Li<sub>2</sub>AgSn<sub>2</sub> (I4<sub>1</sub>/amd) by r2SCAN meta-GGA → small-sphere absorption in water over the 400–700 nm range 14 μm²/μm³, small-sphere absorption in water over the 700–1350 nm range 10 μm²/μm³
BaZnGa<sub>3</sub> (I-4m2) by r2SCAN meta-GGA → small-sphere absorption in water over the 400–700 nm range 12 μm²/μm³, small-sphere absorption in water over the 700–1350 nm range 6.8 μm²/μm³
Pd<sub>4</sub>AuSb (C2/m) by r2SCAN meta-GGA → small-sphere absorption in water over the 400–700 nm range 20 μm²/μm³, small-sphere absorption in water over the 700–1350 nm range 4.3 μm²/μm³
LaGa<sub>3</sub> (P6<sub>3</sub>/mmc) by r2SCAN meta-GGA → small-sphere absorption in water over the 400–700 nm range 14 μm²/μm³, small-sphere absorption in water over the 700–1350 nm range 3.0 μm²/μm³
Mg3Rh2Zn (Cmmm) by r2SCAN meta-GGA → small-sphere absorption in water over the 400–700 nm range 24 μm²/μm³, small-sphere absorption in water over the 700–1350 nm range 4.5 μm²/μm³
YRh<sub>3</sub>SiB (P-6m2) by r2SCAN meta-GGA → small-sphere absorption in water over the 400–700 nm range 21 μm²/μm³, small-sphere absorption in water over the 700–1350 nm range 3.7 μm²/μm³
HfNbSe<sub>4</sub> (P2/m) by r2SCAN+rVV10 → small-sphere absorption in water over the 400–700 nm range 18 μm²/μm³, small-sphere absorption in water over the 700–1350 nm range 6.7 μm²/μm³
Ti6WRu5 (Immm) by r2SCAN meta-GGA → small-sphere absorption in water over the 400–700 nm range 7.8 μm²/μm³, small-sphere absorption in water over the 700–1350 nm range 3.9 μm²/μm³
Y<sub>2</sub>RhCu<sub>2</sub> (C2/m) by r2SCAN meta-GGA → small-sphere absorption in water over the 400–700 nm range 18 μm²/μm³, small-sphere absorption in water over the 700–1350 nm range 5.7 μm²/μm³
Pt<sub>6</sub>AgB<sub>3</sub> (Cm) by r2SCAN meta-GGA → small-sphere absorption in water over the 400–700 nm range 16 μm²/μm³, small-sphere absorption in water over the 700–1350 nm range 4.6 μm²/μm³
Y<sub>3</sub>Zn<sub>2</sub> (P4/mbm) by r2SCAN meta-GGA → small-sphere absorption in water over the 400–700 nm range 33 μm²/μm³, small-sphere absorption in water over the 700–1350 nm range 5.9 μm²/μm³
AuSbSe (Pm) by r2SCAN meta-GGA → small-sphere absorption in water over the 400–700 nm range 12 μm²/μm³, small-sphere absorption in water over the 700–1350 nm range 3.3 μm²/μm³
CoAl<sub>2</sub> (I4/mmm) by r2SCAN meta-GGA → small-sphere absorption in water over the 400–700 nm range 9.1 μm²/μm³, small-sphere absorption in water over the 700–1350 nm range 3.8 μm²/μm³
VCoCuAl (F-43m) by r2SCAN meta-GGA → small-sphere absorption in water over the 400–700 nm range 11 μm²/μm³, small-sphere absorption in water over the 700–1350 nm range 4.8 μm²/μm³
Ca<sub>2</sub>Al<sub>3</sub>Ge (Pmm2) by r2SCAN meta-GGA → small-sphere absorption in water over the 400–700 nm range 13 μm²/μm³, small-sphere absorption in water over the 700–1350 nm range 7.5 μm²/μm³
Fe6AlSi5 (Immm) by r2SCAN meta-GGA → small-sphere absorption in water over the 400–700 nm range 11 μm²/μm³, small-sphere absorption in water over the 700–1350 nm range 5.0 μm²/μm³
V<sub>3</sub>Mn<sub>2</sub>Rh (P4/mmm) by r2SCAN meta-GGA → small-sphere absorption in water over the 400–700 nm range 12 μm²/μm³, small-sphere absorption in water over the 700–1350 nm range 4.9 μm²/μm³
YSc<sub>2</sub>Se<sub>3</sub> (Immm) by r2SCAN meta-GGA → small-sphere absorption in water over the 400–700 nm range 42 μm²/μm³, small-sphere absorption in water over the 700–1350 nm range 9.5 μm²/μm³
TiSbTe<sub>4</sub> (C2/m) by r2SCAN+rVV10 → small-sphere absorption in water over the 400–700 nm range 12 μm²/μm³, small-sphere absorption in water over the 700–1350 nm range 5.9 μm²/μm³
LaMg<sub>4</sub>Ni<sub>2</sub> (Cmmm) by r2SCAN meta-GGA → small-sphere absorption in water over the 400–700 nm range 17 μm²/μm³, small-sphere absorption in water over the 700–1350 nm range 4.4 μm²/μm³
Mn<sub>2</sub>Rh<sub>6</sub>B (Fm-3m) by r2SCAN meta-GGA → small-sphere absorption in water over the 400–700 nm range 14 μm²/μm³, small-sphere absorption in water over the 700–1350 nm range 3.0 μm²/μm³
ZrPdAgAl (F-43m) by r2SCAN meta-GGA → small-sphere absorption in water over the 400–700 nm range 16 μm²/μm³, small-sphere absorption in water over the 700–1350 nm range 5.9 μm²/μm³
CsCl-type LuZn by r2SCAN meta-GGA → small-sphere absorption in water over the 400–700 nm range 16 μm²/μm³, small-sphere absorption in water over the 700–1350 nm range 7.1 μm²/μm³
YbPt<sub>2</sub>Si (Pnma) by r2SCAN meta-GGA → small-sphere absorption in water over the 400–700 nm range 16 μm²/μm³, small-sphere absorption in water over the 700–1350 nm range 5.9 μm²/μm³